silicon, complex of a substitutional tin impurity and an interstitial copper atom, charge 0, spin 1/2, about C2v symmetry, nucleus: Sn with 4 Si at 2.53 to 2.59 Å and 1 Cu at 2.77 Å, part of the defect, 2.77 Å from the atom with the most spin by HSE (remark: probably depends on the cell's size; the isotropic part lacks core polarization) => principal ¹¹⁹Sn hyperfine value (smallest in size) -241 MHz, principal ¹¹⁹Sn hyperfine value (middle in size) -244 MHz, principal ¹¹⁹Sn hyperfine value (largest in size) -247 MHz
rutile stannic oxide, complex of antimony on the tin site and a tin vacancy, charge -2, spin 1/2, about C1 symmetry, nucleus: Sn with 6 O at 2.02 to 2.08 Å, 2.06 Å from the atom with the most spin by HSE (remark: not fully relaxed; the isotropic part lacks core polarization) => principal ¹¹⁹Sn hyperfine value (smallest in size) 237 MHz, principal ¹¹⁹Sn hyperfine value (middle in size) 245 MHz, principal ¹¹⁹Sn hyperfine value (largest in size) 257 MHz
gallium(III) nitride, complex of iron on the gallium site and tin on the gallium site, charge 0, spin 2, about Cs symmetry, nucleus: Sn with 4 N at 2.00 to 2.07 Å, part of the defect, 3.25 Å from the atom with the most spin by HSE (remark: the isotropic part lacks core polarization) => principal ¹¹⁹Sn hyperfine value (smallest in size) 7.40 MHz, principal ¹¹⁹Sn hyperfine value (middle in size) 9.76 MHz, principal ¹¹⁹Sn hyperfine value (largest in size) 10.0 MHz
baddeleyite-type hafnium dioxide, complex of nitrogen on the oxygen site and tin on the hafnium site, charge +2, spin 1/2, on the O site with 3 Hf at a mean 2.08 Å, about C1 symmetry, nucleus: Sn with 6 O at 2.01 to 2.21 Å, part of the defect, 3.15 Å from the atom with the most spin by HSE (remark: the isotropic part lacks core polarization) => principal ¹¹⁹Sn hyperfine value (smallest in size) 0.11 MHz, principal ¹¹⁹Sn hyperfine value (middle in size) -0.11 MHz, principal ¹¹⁹Sn hyperfine value (largest in size) -2.57 MHz